DFT results

* Li2SrSe2 (space group P-3m1): r2SCAN electron density of states mass 2.7 m_e, effective density of conduction states at 300 K 1.1e+20 per cm³, distance to the next conduction band 1.18 eV, hole mass 0.93 m_e, hole density of states mass 1.8 m_e, effective density of valence states at 300 K 5.8e+19 per cm³
* Ni<sub>3</sub>Mn<sub>2</sub>NbP<sub>6</sub>O<sub>24</sub> (space group P1, No. 1): r²SCAN+U electron density of states mass 2.1 m_e, effective density of conduction states at 300 K 7.9e+19 per cm³, distance to the next conduction band of its spin 0.19 eV, distance to the conduction bottom of the other spin 2.66 eV, hole mass 3.7 m_e, hole density of states mass 3.2 m_e
* SrBF<sub>10</sub>P (space group P-62m, No. 189): r2SCAN electron density of states mass 0.65 m_e, effective density of conduction states at 300 K 1.3e+19 per cm³, distance to the next conduction band 1.10 eV, hole mass 14 m_e, hole density of states mass 13 m_e, effective density of valence states at 300 K 1.2e+21 per cm³
* PdCsH (space group Cmcm, No. 63): r²SCAN+rVV10 electron density of states mass 1.8 m_e, effective density of conduction states at 300 K 5.9e+19 per cm³, distance to the next conduction band 1.38 eV, hole mass 1.7 m_e, hole density of states mass 13 m_e, effective density of valence states at 300 K 1.2e+21 per cm³
* ScAuBaTe<sub>2</sub>Se (space group Cmcm, No. 63): r²SCAN+rVV10 electron density of states mass 0.81 m_e, effective density of conduction states at 300 K 1.8e+19 per cm³, distance to the next conduction band 0.06 eV, hole mass 0.38 m_e, hole density of states mass 0.45 m_e, effective density of valence states at 300 K 7.7e+18 per cm³
* Cr<sub>3</sub>SBr<sub>7</sub> (space group P3m1, No. 156): r²SCAN+U+rVV10 electron density of states mass 3.3 m_e, effective density of conduction states at 300 K 1.5e+20 per cm³, distance to the next conduction band of its spin 0.00 eV, distance to the conduction bottom of the other spin 1.17 eV, hole mass 3.5 m_e, hole density of states mass 4.8 m_e
* CrZnTlCl<sub>6</sub> (space group P312, No. 149): r²SCAN+U+rVV10 electron density of states mass 7.5 m_e, effective density of conduction states at 300 K 5.2e+20 per cm³, distance to the next conduction band of its spin 0.01 eV, hole mass 1.4 m_e, hole density of states mass 2.2 m_e, effective density of valence states at 300 K 8e+19 per cm³
* ordered Ba0.5Ca0.5O (space group Pnma): r2SCAN electron density of states mass 0.76 m_e, effective density of conduction states at 300 K 1.7e+19 per cm³, distance to the next conduction band 0.27 eV, hole mass 1.6 m_e, hole density of states mass 2.2 m_e, effective density of valence states at 300 K 8.1e+19 per cm³
* C<sub>3</sub>H<sub>8</sub>S<sub>2</sub> (space group P2<sub>1</sub>/c, No. 14): r²SCAN+rVV10 electron density of states mass 2.7 m_e, effective density of conduction states at 300 K 1.1e+20 per cm³, distance to the next conduction band 0.00 eV, hole mass 3.5 m_e, hole density of states mass 5.9 m_e, effective density of valence states at 300 K 3.6e+20 per cm³
* Rb2Cr2TiSe6 (space group C2/m): r²SCAN+rVV10 electron density of states mass 4.7 m_e, effective density of conduction states at 300 K 2.5e+20 per cm³, distance to the next conduction band of its spin 0.01 eV, distance to the conduction bottom of the other spin 0.04 eV, hole mass 0.98 m_e, hole density of states mass 1.5 m_e
* NH<sub>4</sub>CdBr<sub>3</sub> (space group Pnma, No. 62): r²SCAN+rVV10 electron density of states mass 0.33 m_e, effective density of conduction states at 300 K 4.8e+18 per cm³, distance to the next conduction band 0.56 eV, hole mass 2.2 m_e, hole density of states mass 5.5 m_e, effective density of valence states at 300 K 3.2e+20 per cm³
* Li<sub>2</sub>Ge<sub>4</sub>O<sub>9</sub> (space group Pca2<sub>1</sub>, No. 29): r2SCAN electron density of states mass 0.43 m_e, effective density of conduction states at 300 K 7e+18 per cm³, distance to the next conduction band 0.57 eV, hole mass 3.3 m_e, hole density of states mass 3.8 m_e, effective density of valence states at 300 K 1.9e+20 per cm³
* Y2Mo3O12 (space group Pba2): r2SCAN electron density of states mass 2.5 m_e, effective density of conduction states at 300 K 1e+20 per cm³, distance to the next conduction band 0.03 eV, hole density of states mass 23 m_e, effective density of valence states at 300 K 2.9e+21 per cm³, distance to the next valence band 0.00 eV
* Nb<sub>2</sub>AuCuS<sub>4</sub> (space group P-3m1, No. 164): r2SCAN electron density of states mass 0.98 m_e, effective density of conduction states at 300 K 2.4e+19 per cm³, distance to the next conduction band 1.32 eV, hole mass 0.66 m_e, hole density of states mass 2.6 m_e, effective density of valence states at 300 K 1e+20 per cm³
* RbLiPaS3 (space group P21/m): r²SCAN+rVV10 electron density of states mass 8.9 m_e, effective density of conduction states at 300 K 6.7e+20 per cm³, distance to the next conduction band of its spin 0.06 eV, hole density of states mass 20 m_e, effective density of valence states at 300 K 2.2e+21 per cm³, distance to the next valence band of its spin 0.08 eV
* Np<sub>3</sub>PtRb<sub>2</sub>O<sub>12</sub> (space group R-3m, No. 166): r2SCAN electron density of states mass 2.0 m_e, effective density of conduction states at 300 K 6.9e+19 per cm³, distance to the next conduction band of its spin 0.09 eV, distance to the conduction bottom of the other spin 0.07 eV, hole mass 2.4 m_e, hole density of states mass 1.8 m_e
* RbV2SbO8 (space group C2/m): r2SCAN electron density of states mass 8.8 m_e, effective density of conduction states at 300 K 6.6e+20 per cm³, distance to the next conduction band 0.61 eV, hole mass 3.8 m_e, hole density of states mass 6.4 m_e, effective density of valence states at 300 K 4.1e+20 per cm³
* KNi2Se3 (space group R-3m): r2SCAN electron density of states mass 0.82 m_e, effective density of conduction states at 300 K 1.9e+19 per cm³, distance to the next conduction band 0.30 eV, hole mass 1.6 m_e, hole density of states mass 6.6 m_e, effective density of valence states at 300 K 4.3e+20 per cm³
* ZrHfBa<sub>2</sub>O<sub>6</sub> (space group Fm-3m, No. 225): r2SCAN electron density of states mass 1.5 m_e, effective density of conduction states at 300 K 4.5e+19 per cm³, distance to the next conduction band 0.00 eV, hole mass 2.1 m_e, hole density of states mass 6.9 m_e, effective density of valence states at 300 K 4.5e+20 per cm³
* BiBSe<sub>3</sub>O<sub>9</sub> (space group P2<sub>1</sub>/c, No. 14): r2SCAN electron density of states mass 2.6 m_e, effective density of conduction states at 300 K 1e+20 per cm³, distance to the next conduction band 0.00 eV, hole mass 2.4 m_e, hole density of states mass 2.8 m_e, effective density of valence states at 300 K 1.2e+20 per cm³
* LiCaWF8 (space group I-4): r²SCAN+U electron density of states mass 5.7 m_e, effective density of conduction states at 300 K 3.5e+20 per cm³, distance to the next conduction band of its spin 1.35 eV, distance to the conduction bottom of the other spin 0.47 eV, hole mass 23 m_e, hole density of states mass 14 m_e
* NpPr<sub>3</sub>Rb<sub>4</sub>S<sub>8</sub> (space group R-3m, No. 166): r²SCAN+rVV10 electron density of states mass 0.47 m_e, effective density of conduction states at 300 K 8e+18 per cm³, distance to the next conduction band of its spin 0.03 eV, distance to the conduction bottom of the other spin 0.12 eV, hole mass 2.4 m_e, hole density of states mass 2.8 m_e
* Bi<sub>2</sub>PtSrBa<sub>3</sub> (space group Immm, No. 71): r²SCAN+rVV10 electron density of states mass 1.1 m_e, effective density of conduction states at 300 K 2.8e+19 per cm³, distance to the next conduction band 0.09 eV, hole mass 1.0 m_e, hole density of states mass 3.3 m_e, effective density of valence states at 300 K 1.5e+20 per cm³
* VMg<sub>2</sub>Br<sub>6</sub> (space group P-31m, No. 162): r²SCAN+U+rVV10 electron density of states mass 12 m_e, effective density of conduction states at 300 K 1.1e+21 per cm³, distance to the next conduction band of its spin 0.00 eV, hole mass 11 m_e, hole density of states mass 9.7 m_e, effective density of valence states at 300 K 7.6e+20 per cm³